Calculated properties

LaCCl (C2/m, monoclinic) | r2SCAN | enthalpy of formation -1.51 eV atom⁻¹